[transition-state theory on ωB97M-V//r2SCAN+rVV10] dried amorphous SiO2, with strained, exposed Si and 1.4 free OH per nm², MoO2Cl2 adsorbed on a full inhibitor layer of butanethiol (bound by BuSH → C4H9S* + H*; 0.7 per nm²), 1.45 nm² cell (remark: not checked against measurements; one patch of a glass that a learned potential made; the slab has a lower form; with estimated vibrations): Arrhenius activation energy of molecular desorption (400 °C) = 0.59 eV, log10 of the rate constant of molecular desorption in s⁻¹ (250 °C) = 10.7, log10 of the rate constant of molecular desorption in s⁻¹ (400 °C) = 12.0, log10 of the rate constant of molecular desorption in s⁻¹ (550 °C) = 12.8